Computed values

crystal  symmetry  system  theory  remark  result
CsO4Br  I41/amd  -  PBEsol  -  computed E_g 3.32 eV
YLuNb2O8  C2  -  HSE06  -  computed E_g 5.29 eV
Ta3N  P-6m2  -  r²SCAN+SOC  -  E_form -0.50 eV per atom
LaZnAl  C2/m  on the lattice of LaNiAl  r2SCAN  doubtful: a control may not isolate what it is meant to, or may not be quite as described  D(E) averaged from about 0.2 eV below to about 0.2 eV above E_F 0.368 states/eV per atom; direction-averaged ω_p 3.259 eV; ρ × λ (directional average) 25.73 10⁻¹⁶ Ω m²
Hf2GaN  P63/mmc  +1% uniaxial strain along [1-100]  PET-OMat-S (machine-learned potential)  without LO-TO splitting  highest-frequency Γ mode without LO–TO splitting 533 1/cm
Zr2N2Te  P63/mmc  -1% biaxial strain in the (0001) plane  LDA  -  computed E_g 0.00 eV
Cd2Hg2SSe3  P3m1  -  HSE06  without LO-TO splitting  highest-frequency Γ mode without LO–TO splitting 259 1/cm
Ag2AsOF5  Imm2  -  HSE06  -  E_form -1.60 eV per atom
HfNi2Si2  I4/mmm  at 20 GPa  LDA  -  D(E) averaged from about 0.2 eV below to about 0.2 eV above E_F 0.508 states/eV per atom
NaAg3SiSe4  P-43m  on the lattice of NaAg3TiSe4  LDA  doubtful: the gap is so narrow that the bands may be crossed or inverted  computed smallest direct gap 0.129 eV
Pd3Cu  Pm-3m  -  PET-OMat-S (machine-learned potential)  -  V/N 14.5 Å³ per atom
Ag2ZnGeTe4  I-42m  -  rev-vdW-DF2  -  V/N 31.7 Å³ per atom
CaOs2As2  I4/mmm  -  r2SCAN  -  density 10.35 g/cc; avg. NN distance r_NN 2.598 Å; a-axis lattice constant 4.219 Å; unit-cell parameter c 10.28 Å; average Os-site bond length (4 nearest neighbors) 2.427 Å
Mg2Cd3S3Te2  R3m  +1.6% uniaxial strain along [11-20], other dimensions held  PBEsol  without LO-TO splitting  highest-frequency Γ mode without LO–TO splitting 356 1/cm
SrTiPt2Ga  I-4m2  -0.5% biaxial strain in the (001) plane  r2SCAN  -  V/N 20.0 Å³ per atom
NaAcPb2S4  I4/mmm  -  r²SCAN+rVV10  -  V/N 26.4 Å³ per atom
Y2CuIn  P4/mmm  -  BLYP  doubtful: it includes the strain energy of another functional's geometry  E_form -0.36 eV per atom
CsInH4  F-43m  -  RPA@r²SCAN  -  E_form -0.07 eV per atom
ordered AgSe0.25S0.75  Pm  -  PBEsol  -  D(E) averaged from about 0.4 eV below to about 0.4 eV above E_F 0.381 states/eV per atom; maximum phonon frequency at Γ (simulation cell) 293.5 1/cm
Y2ZnSi  Amm2  on the lattice of Y2ZnAl  r2SCAN  -  avg. NN distance r_NN 2.889 Å; average Si-site bond length (2 nearest neighbors) 2.753 Å
PbAt2  P63mc  -  LDA  without LO-TO splitting  highest-frequency Γ mode without LO–TO splitting 115 1/cm
KHI2  C2/c  -  r2SCAN  -  a-axis lattice constant 11.05 Å; unit-cell edge length b 6.059 Å; unit-cell parameter c 10.50 Å; density 3.085 g/cc; avg. NN distance r_NN 2.226 Å; interaxial angle β in the conventional cell 115.8 degrees
B3 beryllium selenide  -  +2.4% biaxial strain in the (111) plane, other dimensions held  r2SCAN  -  lowest ω_opt(Γ) (< 0 if imaginary) 453.2 1/cm
VTaC2  R-3m  on the lattice of HfTaC2  r2SCAN  -  avg. NN distance r_NN 2.266 Å; average V-site bond length (6 nearest neighbors) 2.260 Å